Computed values

[DFT-HSE06] ZnGaInO4 [P2/m, #10], osmium substitutional on gallium, cation-ordered supercell, global-minimum configuration found per charge state (remark: the supercell may bias an open shell's anisotropy; not checked against measurements): strain derivative of the defect formation energy, dE_f/dε, for biaxial tension in the (001) plane, q = +3, EF at the VBM = 54 meV/%, strain derivative of the defect formation energy under uniaxial tension along [100], charge state +3, Fermi level at the VBM = -14 meV/%
[DFT-HSE06] monoclinic ZrO2 [P21/c], Rh on Zr's site, in its lowest form at each charge (remark: the supercell may bias an open shell's anisotropy; not checked against measurements): biaxial strain coefficient of the formation energy, (001) plane, tensile strain positive, charge state q = 0 = 130 meV/%, strain derivative of the defect formation energy under uniaxial tension along [100], charge state 0 = 10 meV/%
[DFT-HSE06] bixbyite In2O3 [Ia-3], Ru on In's site, in its lowest form at each charge (remark: the supercell may bias an open shell's anisotropy; not checked against measurements): strain derivative of the defect formation energy, dE_f/dε, for biaxial tension in the (001) plane, q = +2, EF at the VBM = 48 meV/%, dE_f/dε for uniaxial stress ∥ [110] (ε > 0 in tension, q = +2, EF = E_VBM, min. over orientations) = -4 meV/%, formation energy change per unit tensile strain under [110] uniaxial stress, highest value over orientations, q = +2, EF at the valence band maximum = 37 meV/%
[DFT-r2SCAN] alpha-Al2O3 [R-3c, #167], complex of a germanium substitutional on aluminum and the hydrogen interstitial, ground-state structure at each charge state q (remark: the supercell may bias an open shell's anisotropy; not checked against measurements): strain derivative of the defect formation energy, dE_f/dε, for biaxial tension in the (001) plane, q = -1, EF at the VBM = -468 meV/%, strain derivative of the defect formation energy under uniaxial tension along [100], charge state -1, Fermi level at the VBM = -165 meV/%
[DD-r²SCAN] β-Ga2O3 [C2/m, #12], complex of a fluorine substitutional on oxygen and a nitrogen substitutional on oxygen, ground-state structure at each charge state q (remark: the supercell may bias an open shell's anisotropy; not checked against measurements): strain derivative of the defect formation energy, dE_f/dε, for biaxial tension in the (001) plane, q = +1, EF at the VBM = -78 meV/%, strain derivative of the defect formation energy under uniaxial tension along [100], charge state +1, Fermi level at the VBM = -2 meV/%
[DFT-HSE06] α-quartz SiO2 [P3_221, #154], chromium substitutional on silicon, ground-state structure at each charge state q (remark: the supercell may bias an open shell's anisotropy; not checked against measurements): strain derivative of the defect formation energy, dE_f/dε, for biaxial tension in the (001) plane, q = +1, EF at the VBM = 2 meV/%, dE_f/dε for uniaxial stress ∥ [100] (ε > 0 in tension, q = +1, EF = E_VBM, min. over orientations) = -2 meV/%, formation energy change per unit tensile strain under [100] uniaxial stress, highest value over orientations, q = +1, EF at the valence band maximum = 7 meV/%
[DD-r²SCAN] hexagonal La2O3 [P-3m1, #164], titanium substitutional on lanthanum, ground-state structure at each charge state q (remark: the supercell may bias an open shell's anisotropy; not checked against measurements): biaxial strain coefficient of the formation energy, (001) plane, tensile strain positive, charge state q = 0 = 153 meV/%, strain derivative of the defect formation energy for uniaxial stress along [100] (tensile strain positive), charge state 0, minimum over defect orientations = 22 meV/%, strain derivative of the defect formation energy for uniaxial stress along [100] (tensile strain positive), charge state 0, maximum over defect orientations = 33 meV/%
[DFT-r2SCAN] ZrHfO4 [Pc, #7], complex of an aluminum substitutional on hafnium and a nitrogen substitutional on oxygen, ordered alloy, ground-state structure in each charge state (remark: the supercell may bias an open shell's anisotropy; not checked against measurements): strain derivative of the defect formation energy, dE_f/dε, for biaxial tension in the (001) plane, q = +3, EF at the VBM = -84 meV/%, strain derivative of the defect formation energy under uniaxial tension along [100], charge state +3, Fermi level at the VBM = -66 meV/%
[DFT-HSE06] monoclinic HfO2, lead substitutional on hafnium, ground-state structure at each charge state q (remark: the supercell may bias an open shell's anisotropy; not checked against measurements): strain derivative of the defect formation energy, dE_f/dε, for biaxial tension in the (001) plane, q = +1, EF at the VBM = -65 meV/%, strain derivative of the defect formation energy under uniaxial tension along [100], charge state +1, Fermi level at the VBM = -12 meV/%
[DD-r²SCAN] β-Si3N4, titanium interstitial, ground-state structure at each charge state q (remark: the supercell may bias an open shell's anisotropy; not checked against measurements): strain derivative of the defect formation energy, dE_f/dε, for biaxial tension in the (001) plane, q = +1, EF at the VBM = -94 meV/%, strain derivative of the defect formation energy under uniaxial tension along [100], charge state +1, Fermi level at the VBM = -27 meV/%
[DFT-HSE06] cubic Sc2O3 [Ia-3, #206], oxygen vacancy, ground-state structure at each charge state q (remark: the supercell may bias an open shell's anisotropy; not checked against measurements): (dE_f/dε_∥)_min over orientations, (001) biaxial strain, tension positive, q = +1, EF = E_VBM = -10 meV/%, maximum dE_f/dε over defect orientations for biaxial tensile strain in the (001) plane, q = +1, EF at the VBM = -6 meV/%, dE_f/dε for uniaxial stress ∥ [110] (ε > 0 in tension, q = +1, EF = E_VBM, min. over orientations) = -21 meV/%, formation energy change per unit tensile strain under [110] uniaxial stress, highest value over orientations, q = +1, EF at the valence band maximum = 13 meV/%
[DFT-r2SCAN] B1 MgO, palladium substitutional on magnesium, ground-state structure at each charge state q (remark: the supercell may bias an open shell's anisotropy; not checked against measurements): (dE_f/dε_∥)_min over orientations, (001) biaxial strain, tension positive, q = +1, EF = E_VBM = -89 meV/%, maximum dE_f/dε over defect orientations for biaxial tensile strain in the (001) plane, q = +1, EF at the VBM = 6 meV/%, dE_f/dε for uniaxial stress ∥ [110] (ε > 0 in tension, q = +1, EF = E_VBM, min. over orientations) = -42 meV/%, formation energy change per unit tensile strain under [110] uniaxial stress, highest value over orientations, q = +1, EF at the valence band maximum = 3 meV/%